Within ωB97X-D3(BJ), the gas-phase protolysis Ni(CH2CHCH2)Cp + CH3C(O)OH → Ni(CH2CHCH2)(CH3C(O)O) + CpH is found to have a Ni–C bond distance (reacting bond, first reactant) of 2.08 angstrom, a Ni-C Mayer BO (reacting bond, reactant 1) of 1.74, an atomic charge of Ni in the first reactant from Hirshfeld population analysis of 0.10 e, a H–O bond length (reacting bond, second reactant) of 0.97 angstrom and a MBO(H–O) for the reacting bond in the second reactant of 0.95. Within ωB97X-D3(BJ), the Ni(CH$_{2}$CHCH$_{2}$)$_{2}$ + HBr → Ni(CH$_{2}$CHCH$_{2}$)Br + CH$_{3}$CHCH$_{2}$ TS (protolysis, gas phase) (reaction path with spin multiplicity 1) is found to have a r(Ni–C) for the bond being broken of 1.97 angstrom, a Mayer bond order (MBO) of the Ni–C bond being broken of 1.66, a r(H–Br) for the bond being broken of 1.66 angstrom, a Mayer bond order (MBO) of the H–Br bond being broken of 0.52, a length of the forming Ni–Br bond of 2.60 angstrom and a Mayer bond order of the forming Ni-Br bond of 0.40.